Calculated properties

- alpha-quartz SiO2 [P3221], C on O's site next to a vacancy of O, net spin 1 μB at charge +3 and 0 μB at charge +2, in a metastable form at charge +2: DD-r2SCAN (remark: one charge is never the lowest (negative U); a lower electronic state was found; the pair isn't bound at some charges; an unsure charge correction; one vibration describes it poorly; such values missed their lab check) Huang Rhys factor (charge +3, from the geometry of charge +2) 60, effective phonon energy (charge +3, along the +3/+2 configuration coordinate) 38 meV, Huang Rhys factor (charge +2, from the geometry of charge +3) 74, effective phonon energy (charge +2, along the +3/+2 configuration coordinate) 27 meV, emission width at 0 K (electron capture at charge +3) 0.53 eV, emission width at 0 K (hole capture at charge +2) 0.50 eV